r2SCAN+rVV10 predicts that a surface O atom (bonded to Si; accepting an H bond from N, accepting 2 H bonds from O; level with the adsorbate-free surface's top heavy atom) beside reacted N,N'-diisopropyl-N'',N''-dimethylguanidine (turned into C9H22N3 (with H from the slab, with no bond to the surface)) on α-cristobalite SiO2(101) with 4.9 single silanols per nm² (coverage 0.61 per nm²) (remark: other products may be lower) has an oxygen–silicon bond length of 1.58 Å, a shortest H···acceptor distance among hydrogen bonds accepted from O of 1.95 Å and a H···A contact length of the accepted hydrogen bond (D = N) of 1.63 Å.

r2SCAN+rVV10 gives a surface O atom (bonded to Si, and to Hf of the adsorbate; level with the adsorbate-free surface's top heavy atom) beside the adsorbed product of the step O-H* + HfCl4 → O-HfCl3* + HCl on β-Si3N4 (0001) with surface densities of 6.0 nm⁻² for OH and 6.0 nm⁻² for NH (surface coverage 0.67 nm⁻²) (remark: the surface is metastable, as it has a lower form; the product may have lower forms) an oxygen–silicon bond length of 1.64 Å and an O–Hf bond length to the adsorbate of 1.89 Å.

r2SCAN+rVV10 gives an O atom (bonded to 2 Si of the surface) of reacted N2O (split into N2 (with no bond to the surface) and O (on Si)) on Si(100)-(2×1) with two Cl atoms per dimer, one at each end (surface coverage 0.85 nm⁻²) (remark: other products may be lower) a length of the O-Si bond to the substrate of 1.64 Å and a Δz above the uppermost heavy atom of the adsorbate-free surface of -1.3 Å.